Compound, Symmetry, Case, Functional, Result
Al₈Te₃Se₂S₃, P4mm, using the In₈Te₃Se₂S₃ cell parameters, PBE, mean distance to the nearest neighbour 2.650 Å; mean distance from the Al site to its first shell of neighbours 3.334 Å
Sc₂Ge₂O₇, C2/c, using the Ga₂Ge₂O₇ cell parameters, PBE, mean distance to the nearest neighbour 1.783 Å; mean distance from the Sc site to its 5 nearest neighbours 2.029 Å
rock-salt CaSe, -, "[001], [110] shear strain component = +3.38%", PBEsol, mean distance to the nearest neighbour 2.938 Å; shortest distance from Ca to its first shell of neighbours 2.938 Å; longest distance from Ca to its first shell of neighbours 2.938 Å
ordered Mg₀.₂Zn₀.₈S, I-4m2, using the CdZn₄S₅ cell parameters, PBE, mean distance to the nearest neighbour 2.392 Å; mean distance from the Mg site to its 4 nearest neighbours 2.464 Å
SnAu₄Mg, F-43m, using the MgCu₄Sn cell parameters, PBE, mean distance to the nearest neighbour 2.650 Å; mean distance from the Au site to its 6 nearest neighbours 2.509 Å
LiAsF₆, R-3, "[11-20], [1-100] shear strain component = +2.25%", PBEsol, mean distance to the nearest neighbour 1.802 Å; shortest distance from F to its first shell of neighbours 1.770 Å; longest distance from F to its first shell of neighbours 1.771 Å
Nb₂LiNaO₆, R3, "[0001], [1-100] shear strain component = +2.25%", PBE, mean distance to the nearest neighbour 1.952 Å; shortest distance from O to its first shell of neighbours 1.866 Å; longest distance from O to its first shell of neighbours 1.897 Å
CoRu₂, C2/c, using the Ru₂Rh cell parameters, LDA, mean distance to the nearest neighbour 2.610 Å; mean distance from the Co site to its 12 nearest neighbours 2.645 Å
In5Al2PAs6, Imm2, "-1.5% biaxial strain in the (001) plane, other dimensions held", PBEsol, mean distance to the nearest neighbour 2.532 Å; shortest distance from P to its first shell of neighbours 2.531 Å; longest distance from P to its first shell of neighbours 2.531 Å
calcite-type FeCO₃, -, "[1-100], [0001] shear strain component = +4.5%", PBEsol, mean distance to the nearest neighbour 1.451 Å; shortest distance from Fe to its first shell of neighbours 2.075 Å; longest distance from Fe to its first shell of neighbours 2.144 Å
beta-Li₃N, P6₃/mmc, "(10-10) in-plane biaxial strain of +2.25%, no out-of-plane cell relaxation", LDA, mean distance to the nearest neighbour 2.033 Å; shortest distance from Li to its first shell of neighbours 2.003 Å; longest distance from Li to its first shell of neighbours 2.317 Å
Li3Bi, P63/mmc, "-2.4% uniaxial strain along [0001], other dimensions held", PBE, mean distance to the nearest neighbour 2.729 Å; shortest distance from Li to its first shell of neighbours 2.694 Å; longest distance from Li to its first shell of neighbours 3.126 Å